N12 gives a (001)-oriented surface of scheelite TmVO4 (d_slab = 5.5 Å) an IP of 7.24 eV.
r²SCAN gives a (010)-oriented surface of Cu2HgSiSeTe3 in Cm (d_slab = 4.3 Å) (remark: doubtful: the cells may differ in a second way, such as a distortion that only some of them made, so their differences needn't come from the stated change) an IP of 5.42 eV.